Calculated properties

DFT (PBEsol) gives a neutral aluminum-site vacancy (V_Al) (site 2 of 4) in Ga2Al4AsSb5 [P3m1, No. 156] (36-site supercell, all Δμ = 0 relative to the elemental phases) (remark: doubtful) an E_form of 2.1 eV.

DFT (r2SCAN) gives a strontium substitutional on lanthanum (Sr_La) (next to 3 As and 3 Se) in La8As4PSe3 [R-3m, No. 166] (1-in-16 replacement) an electronic density of states near the Fermi level (within about 0.4 eV) of 0.318 states/eV per atom.

r2SCAN+SOC gives a palladium substitutional on silver (Pd_Ag) (next to 3 In and 6 Sr) in SrAgIn [P31m, No. 157] (1-in-9 replacement) an electronic density of states near the Fermi level (within about 0.4 eV) of 0.543 states/eV per atom.

optB88-vdW gives a freestanding sheet of WReSeS3 a theoretical bandgap energy of 0.0 eV.

rev-vdW-DF2 predicts that an iridium substitutional on cobalt (Ir_Co) (4-fold site) in MgCo6AsP3 [P-6m2, No. 187] (1-in-18 replacement) (remark: doubtful: it includes the strain energy of another functional's geometry) has a substitution energy of 0.6 eV.

DFT (r2SCAN) gives the (010) surface of Sc5Bi [Cmmm] (13.9 Å film) a γ_surf of 1.5 J m-2.

DFT (PBEsol) predicts that a (10-10)-oriented surface of AgCuNiSn [R-3m, No. 166] (film 6.3 angstroms in thickness) has an electronic density of states near the Fermi level (within about 0.2 eV) of 0.540 states/eV per atom.

DFT (r2SCAN) predicts that a tin substitutional on silicon (Sn_Si) in BaCuAlSi2 [I-4m2, No. 119] (1-in-10 replacement) has a substitution energy of 0.0 eV.

BEEF-vdW gives Rh8Cu [I4/mmm, No. 139] (remark: doubtful: it includes the strain energy of another functional's geometry) a ΔEf of 0.1 eV/atom.

hybrid DFT (HSE06) gives a neutral Pb vacancy (site 3 of 8) in Pb8S3Se3Te2 [Pm] (32-atom cell) (remark: doubtful: the cells may differ in a second way, such as a distortion that only some of them made, so their differences needn't come from the stated change) a theoretical max. energy gap near EF of 0.972 eV and a theoretical E_LUMO − E_HOMO of 0.000 eV.

hybrid DFT (HSE06) predicts that Fe2As2TeSe [P-1] has a theoretical bandgap energy of 1.5 eV.

DFT (r2SCAN) gives a palladium substitutional on germanium (Pd_Ge) in GeS2 [I-42d, No. 122] (1-in-10 replacement) a net μ_spin per cell of 2 Bohr magnetons and a highest spin magnetic moment among all atomic sites of 0.529 Bohr magnetons.

PBEsol+DMFT gives S substituting for P in CrP [P-6m2] (5.56% S) a max. long-lived d moment (PM state) of 0.199 Bohr magnetons and a largest unscreened (instantaneous) d-shell local moment of 1.890 Bohr magnetons.

MVS predicts that a gallium substitutional on selenium (Ga_Se) (site 2 of 2) in SeO2 [Pmc2_1, No. 26] (1-in-8 replacement) has a net μ_spin per cell of 1 Bohr magnetons and a highest spin magnetic moment among all atomic sites of 0.765 Bohr magnetons.

DFT (r2SCAN) gives Pd3PtAu2Zn2 [I4mm, No. 107] a ΔEf of -0.4 eV/atom.

As measured, undoped SrBi2O6 (P-31m) has an optical gap of 1.93 eV (diffuse reflectance). sX-LDA predicts that a neutral oxygen-site vacancy (V_O) in SrBi2O6 [P6_3/mcm, No. 193] (36-atom supercell) has a theoretical max. energy gap near EF of 0.807 eV and a theoretical E_LUMO − E_HOMO of 0.807 eV.